DFT results

Formula & Space group & Functional & Calculated excess of the least direct gap over the band gap by DD-RSH-CAM [eV] \\
\hline
orthorhombic GaAlO3 & Pna21, No. 33 & DD-RSH-CAM with spin-orbit coupling & 0.00 \\